When AlCaIr2Zr (I-4m2, #119) is calculated with PBEsol, the mean atomic volume is 19.8 Å³ per atom. When a (11-20)-oriented IO6RhSr surface (P312, #149) (5.2 Å film) is calculated with r²SCAN+rVV10, the ionization potential (IP) is 5.81 eV. When an ultrathin sheet of As2F12Zn (P-1, #2) (1 layer) is calculated with rVV10, the E_vac − E_CBM is 6.77 eV. When CoOs3V4 (Im-3m, #229) is calculated with MACE-MPA-0 (machine-learned potential), the speed of sound (shear waves, polycrystal) is 2.251 km/s and the Debye temperature from elastic constants is 319.2 K. When a Sn substitutional on vanadium in AsNV2 (P63/mmc, #194) (1 in 16) is calculated with SG4, the near-Fermi-level density of states (DOS, window half-width ≈ 0.4 eV) is 0.752 states/eV per atom. When a Sn substitutional on In (next to 4 Ca, 2 Ga and 6 In) in ordered CaIn2.5Ga0.5 (I4/mmm, #139) (1 in 20) is calculated with HSE06, the near-Fermi-level density of states (DOS, window half-width ≈ 0.4 eV) is 0.428 states/eV per atom. When Hf5N2Zr2 (C2/m, #12) is calculated with r²SCAN, the unit cell dimension a is 10.27 Å, the unit-cell parameter b is 4.437 Å, the c is 7.255 Å, the mass per unit volume is 11.20 g/cc, the ⟨dNN⟩ is 2.244 Å and the conventional-cell β is 98.16 deg. We ran r²SCAN on a Ni substitutional on Cu (site 2 of 3) in η2-AlCu (1 in 15) and found that its near-Fermi-level density of states (DOS, window half-width ≈ 0.4 eV) is 0.196 states/eV per atom. When a (010)-oriented CHfN4Zr4 surface (Imm2, #44) (9.1 Å film) is calculated with HSE03, the computed band gap is 0.00 eV. When a neutral Ni vacancy defect (site 4 of 7) in CoNi14Pd (Amm2, #38) (48-atom cell) is calculated with PBEsol (remark: doubtful), the total magnetization of the cell is 32.4 Bohr magnetons. We ran HSE06 on Cl5Cs2NbSe (I4mm, #107) and found that its effective mass of electrons is 2.41 m0. When a neutral Ti vacancy defect (site 7 of 7) in C2N6Ti7V (P1, #1) (32-atom cell) is calculated with HSE12s, the near-Fermi-level density of states (DOS, window half-width ≈ 0.4 eV) is 0.293 states/eV per atom. When a (100)-oriented ordered CdS0.4Te0.6 surface (Imm2, #44) (6.6 Å film) is calculated with HISS, the computed band gap is 2.74 eV. We ran r²SCAN on a Te substitutional on Sb in CaHSbZn (R-3m, #166) (1 in 8) and found that its unit cell dimension a is 4.343 Å, its c is 30.78 Å, its average distance from the impurity site to the 3 nearest atoms is 2.796 Å and its relative variation of the volume per atom is -0.021 %. We ran PET-MAD-S 1.6 (machine-learned potential) on RbCuZnS2 (Cmme) and found that its Debye temperature from elastic constants is 185.4 K. When a neutral Cu vacancy defect (3-fold site) in hexagonal CuS (36-atom cell, S-rich) is calculated with r²SCAN, the formation enthalpy is 0.31 eV. When Fe substituting for Pd (next to 3 Au, 5 Mg and 4 Pd) in Mg4Pd5Au4 (P-1) (1 in 10) is calculated with r²SCAN, the unit cell dimension a is 4.079 Å, the unit-cell parameter b is 7.476 Å, the c is 7.443 Å, the average distance from the impurity site to the 12 nearest atoms is 2.810 Å and the relative variation of the volume per atom is 0.060 %. We ran r²SCAN on a (100)-oriented Au3CoNi2Sn6 surface (C2/m, #12) (6.3 Å film) (remark: doubtful) and found that its near-Fermi-level density of states (DOS, window half-width ≈ 0.2 eV) is 0.743 states/eV per atom. When a (11-20) slab of CuIn2Ni2 (about 8 Å thick (on the ordered crystal's own axes), with Sn for the outermost In) is calculated with BLYP, the WF is 3.95 eV. We ran evGW@r²SCAN on a neutral S vacancy defect (site 1 of 4) in Ca2GeS4 (P21, #4) (28-atom cell) and found that its computed maximum bandgap in the neighbourhood of the Fermi energy is 4.184 eV and its computed highest occupied to lowest unoccupied eigenvalue gap is 4.184 eV. We ran r²SCAN on a neutral Hf vacancy defect in CHfSbZr (P-3m1, #164) (32-atom cell) and found that its mean outward relaxation of the nearest neighbours around the defect is 0.131 Å and its largest displacement magnitude among host-lattice atoms is 0.131 Å. When GeSb2Ti5 (I4/mcm, #140) is calculated with r²SCAN, the near-Fermi-level density of states (DOS, window half-width ≈ 0.4 eV) is 0.800 states/eV per atom. We ran rev-vdW-DF2 on a Cd substitutional on Ag (site 1 of 3) in ordered BaAg2Ga1.5Al0.5 (C222, #21) (1 in 12) and found that its near-Fermi-level density of states (DOS, window half-width ≈ 0.4 eV) is 0.572 states/eV per atom. We ran LAK on a neutral Ge vacancy defect (site 2 of 2) in ordered Sn0.125Ge0.25Si0.625 (Pmm2, #25) (32-atom cell, from the pure elements) (remark: doubtful: it includes the strain energy of another functional's geometry) and found that its formation enthalpy is 3.09 eV.